DFT results

HfO4Zr [Pc, monoclinic], Ga_Hf-C_O complex, polar orthorhombic phase, Hf and Zr in alternate (001) planes, charge -3, on the O site with 2 Hf at 2.12 to 2.24 Å and 2 Zr at 2.15 to 2.26 Å, atom: Zr with 6 O at 2.11 to 2.30 Å and 1 C at 2.15 Å, 2.2 Å from the defect; r2SCAN meta-GGA; Bader charge of Zr (ground state): 2.48 e; change in the Bader charge of Zr (from the perfect crystal): -0.20 e
Zr interstitial in a-Ta39Al14N47, relaxed from the largest voids, mean over sites; r2SCAN meta-GGA (remark: a learned potential made the glass); Bader charge of Zr (at the easiest hop's saddle): 1.98 e; Bader volume of Zr (at the easiest hop's saddle): 12.2 Å³; magnetic moment of Zr (at the easiest hop's saddle): 0 μB; distance from Zr to its nearest atom (at the easiest hop's saddle): 2.10 Å
monoclinic ZrO2(-111) hydroxylated to 4.5 bridged OH groups/nm², surface Zr atom (bonded to 6 O, and to F of the adsorbate; 1.5 Å below the adsorbate-free surface's top heavy atom; one of 2 alike) beside intact adsorbed SiF4, coverage 0.75 per nm²; r2SCAN on r2SCAN+rVV10 geometries (remark: a bond of the surface opens); Bader charge of Zr (ground state): 2.67 e; Bader charge of Zr (with the core hole, counting its charge): 2.72 e; range of the initial-state Zr 3d5/2 shifts over the like atoms (highest less lowest): 0.09 eV
SiTi [Pnma, orthorhombic], Zr diffusion by exchange with a vacancy, on Ti's site, paired with a vacancy of Ti, axes b < c < a; r2SCAN meta-GGA; Bader charge of Zr (in the lowest state): 1.33 e; magnetic moment of Zr (in the lowest state): 0 μB; relaxation volume (in the lowest state): 4.1 Å³; shortest Zr-Si distance (in the lowest state): 2.63 Å; shortest Zr-Ti distance (in the lowest state): 3.19 Å
monoclinic HfO2(001) hydroxylated to 7.6 bridged OH groups/nm², Zr atom (in C9H17N2Zr; bonded to H, 2 N and 6 C, and to 3 O of the surface) of the adsorbed product of the step O-H* + ZrCp(NMe2)3 → O-Zr(C5H5)(NMe2)2* + HNMe2, coverage 0.95 per nm²; r2SCAN on r2SCAN+rVV10 geometries (remark: the product may have lower forms); Bader charge of Zr (ground state): 2.40 e; Bader charge of Zr (with the core hole, counting its charge): 2.28 e; adsorbate's gain of Bader electrons with the core hole (which overstates the charge transfer): 0.38
Mo3Si [Pm-3n, cubic], Zr_Si center; r2SCAN meta-GGA; Bader charge of Zr: 1.19 e; magnetic moment of Zr: 0 μB; relaxation volume: 10.9 Å³; shortest Zr-Mo distance: 2.81 Å
α-quartz O2Si [P3221, trigonal], Zr_Si-N_O complex, charge +1, atom: Zr with 6 O at 1.91 to 2.66 Å and 1 N at 2.06 Å, part of the defect; r2SCAN meta-GGA; Bader charge of Zr (ground state): 2.57 e
Al3Ru2 [I4/mmm, tetragonal], Zr_Al center, the lowest of the inequivalent sites; r2SCAN meta-GGA; Bader charge of Zr: 1.60 e; magnetic moment of Zr: 0 μB; relaxation volume: 8.9 Å³; shortest Zr-Ru distance: 2.71 Å; shortest Zr-Al distance: 2.85 Å
Zr interstitial in a-Ru50Zr50, relaxed from the largest voids, mean over sites; r2SCAN meta-GGA (remark: a learned potential made the glass); Bader charge of Zr (at the easiest hop's saddle): 1.03 e; Bader volume of Zr (at the easiest hop's saddle): 16.2 Å³; magnetic moment of Zr (at the easiest hop's saddle): 0 μB; distance from Zr to its nearest atom (at the easiest hop's saddle): 2.48 Å